| Crystal | Symmetry | Method | Result |
|---|---|---|---|
| monoclinic gold aluminum titanium sulfide AuAl2TiS5 | No. 7 | r²SCAN+rVV10 | magnetization M 0.0 μB/atom |
| chalcopyrite-type LiPN2 | - | r²SCAN+rVV10 | magnetization M 0.0 μB/atom |
| tetragonal V3FeCoPd2Zn | No. 99 | r2SCAN | V/N 13 Å³ per atom |
| triclinic GeSi2P4 | No. 2 | r²SCAN+rVV10 | D_calc 3.54 g/cc; E_hull (compound itself excluded from the hull) 32 meV/atom; E_coh 4.10 eV atom⁻¹; electronic density of states at the Fermi level N(E_F) 0.09 per eV per atom |
| MgCdS2 | Pna21 | r²SCAN+rVV10 | K_0 62 GPa |
| monoclinic nickel palladium telluride Ni2Pd7Te | No. 12 | r2SCAN | calculated electronic band gap 0.0 eV |
| orthorhombic magnesium vanadium oxide MgVO2 | No. 59 | r²SCAN+U | spin-spiral energy gain over the lowest collinear state 2.3 meV per magnetic atom; spin-spiral twist rate q 475 ° per nm; spin-spiral period length 2π/q 8 Å; angular deviation δθ from collinearity for the nearest twisted spin pair in the magnetic spiral 71 ° |
| orthorhombic strontium cobalt iron nitride Sr4CoFeN4 | No. 38 | r2SCAN | magnetization M 0.0 μB/atom |